LDA run on SnSi7 (Amm2) finished: volume = 21.0 Å³/atom
PET-MAD-S 1.6 (machine-learned potential) run on HfZrCN (P4/mmm, no. 123) finished: elastic constant C44 = 139.0 GPa, Poisson's ratio (Hill average) = 0.197, longitudinal speed of sound in a polycrystal = 6.532 km/s, transverse speed of sound in a polycrystal = 4.011 km/s, elastic Debye temperature = 570.2 K
PBE run on Rh4SnAs (R-3m) finished: density of states within about 0.2 eV of the Fermi level = 0.569 states/eV per atom
PET-OMAD-S (machine-learned potential) run on KNaAl2Te4 (I422, no. 97) finished: energy of formation = -0.70 eV/atom
PBEsol run on Sc4Te3Se3, sheet finished: calculated smallest direct gap = 0.713 eV
r2SCAN+D3(BJ) run on Al3As2Sb (P3m1, no. 156), +0.5% biaxial strain in the (0001) plane finished: hole mass (harmonic mean over directions) = 0.304 m_e, energy relative to the unstrained cell = 0.574 meV/atom, mean in-plane stress, positive in tension = 0.777 GPa
PBEsol run on VSn2S6, 2D sheet, +1% biaxial strain in its plane (remark: doubtful) finished: work function = 5.94 eV
r2SCAN run on LaInN2 (P4/mmm, no. 123), at 6 GPa finished: density of states within about 0.2 eV of the Fermi level = 0.220 states/eV per atom, mean Fermi velocity = 2.931 10⁵ m/s